DFT results

the calcium nickel platinum antimonide Ca2NiPt3Sb4 (space group P-4m2, No. 115) was studied in r²SCAN, where its absorption cross section per unit volume of a small sphere in water from 400 to 700 nm equals 23 μm²/μm³ and its absorption cross section per unit volume of a small sphere in water from 700 to 1350 nm equals 7.3 μm²/μm³.
Within r²SCAN, V12CrGa3 intermetallic (space group Pmmm, No. 47) is found to have a bulk modulus of 172 GPa.
Na3LaMn3O3(AsO4)3 (space group P63/m) was studied in r2SCAN+U shifted to the HSE06 gap, where its direct absorption onset at α = 1 μm⁻¹ equals 3.28 eV, its theoretical absorption onset relative to the band gap equals 0.16 eV, its direct absorption onset at α = 10 μm⁻¹ equals 3.83 eV, its direct-transition absorption coefficient α(589 nm) equals 0.00 per μm and its ideal solar cell efficiency η (thickness L = 0.5 μm, direct absorption) equals 2.2 %.
Pt4Cu3Ge (space group I4/mmm) was studied in r²SCAN, where its bulk modulus equals 213 GPa.
Ag2ICl6 (space group C2/c, No. 15) was studied in r2SCAN+rVV10, where its average Bader charge of Ag equals 0.75 e, its average Bader charge of I equals 1.16 e and its average Bader charge of Cl equals -0.44 e.
the sodium strontium fluoride NaSr4F10 (space group C2/m, No. 12) was studied in r²SCAN, where its total magnetic moment per atom equals 0.07 μB per atom.
the silver manganese iridium chloride AgMnIrCl6 (space group P-31c, No. 163) was studied in r2SCAN+U, where its per-atom electron population of the occupied Cl(3p) states equals 5.5 and its centroid of the occupied Cl 3p PDOS (E_VBM = 0) equals -3.42 eV.
Within HSE, Cs(NH3)NH2 (space group Pnma, No. 62) is found to have a theoretical electronic band gap of 3.62 eV.